{"compound": "RuIn2", "space_group": "P4/mmm", "method": "r2SCAN", "total magnetic moment per atom [μ_B/atom]": 0.00}
{"compound": "MnPd7", "space_group": "Fm-3m", "method": "r2SCAN", "maximum magnetic moment on an individual atom [μ_B]": 4.27, "saturation magnetic polarisation Js [T]": 0.63, "abs(P(EF)) [%]": 57.1, "energetic preference for ferromagnetism over the lowest-lying alternative ordering [meV per magnetic atom]": 28}
{"compound": "ErCrTeO6", "space_group": "P-31c", "method": "HSE06", "ρ_calc [g/cm^3]": 6.80, "formation energy ΔEcp relative to the most competing phases [meV/atom]": -17}
{"compound": "Ag5Cr2F12", "space_group": "P-1", "system": "double counting: following, bands: pbesol, kelvin: 600", "method": "PBEsol+DMFT at 600 K, paramagnetic", "Eg (DMFT, paramagnetic) [eV]": 0.0, "DMFT long-time local moment along one axis in the paramagnetic state, maximum over sites [μ_B]": 2.93, "largest DMFT instantaneous on-site magnetic moment (z component) [μ_B]": 3.02}